DFT results

Cu4La4O9 (No. 25)
functional: r²SCAN+U
shear modulus: 31 GPa
E-modulus: 85 GPa